Computed values

formula  symmetry  case  theory  result
aluminum chloride  C2/m  +1.5% biaxial strain in the (001) plane, other dimensions held  PBE+D3  energy relative to the unstrained cell 3.016 meV/atom; mean in-plane stress, positive in tension 1.345 GPa
ordered W0.5Mo0.5Te2  Pmma  -1% uniaxial strain along [001]  PBE0@PBE  calculated band gap 1.83 eV